First-principles data

Task: estimate the GGA-PBEsol result for CaLa (P4/mmm) (remark: doubtful: the cell and its end members may not have kept one structure).
Answer: mixing energy relative to Ca and La in the Fm-3m structure 114.8 meV per atom